DFT results

Calculations on SiClI adsorbed on Si-terminated NbSi2(10-12) with optB88-vdW//rev-vdW-DF2 (remark: the same calculation in rev-vdW-DF2 missed its lab check; some starts fell apart, so it may be short-lived) yield a ΔE$_{form}$ (ref. HCl(g), SiH$_4$(g), HI(g), H$_2$(g)) of -2.32 eV.
Calculations on the gas-phase reaction [Cd(OMe)2]2 → 2 Cd(OMe)2 with a collision-limit estimate on CCSD(T)//PBE0-D3(BJ) (remark: not checked against measurements) yield an upper limit of log10 k∞ (k∞ in s⁻¹) at 200 °C of 0.9, an upper limit of log10 k∞ (k∞ in s⁻¹) at 300 °C of 4.0 and an upper limit of log10 k∞ (k∞ in s⁻¹) at 400 °C of 6.1.